DFT results

Q: What does RPBE give for B2 TaW (remark: doubtful: it includes the strain energy of another functional's geometry)?
A: The energy difference ΔE with respect to the P2/m phase is -46.92 meV per atom.

Task: estimate the LDA result for monoclinic GaAlN2 (Pm) (remark: doubtful: it includes the strain energy of another functional's geometry).
Answer: energy difference ΔE with respect to the P2/m phase -3.49 meV per atom

Q: What does PET-OMat-S (machine-learned potential) give for CoAl (R-3m)?
A: The energy difference ΔE with respect to the P2/m phase is 169.0 meV per atom.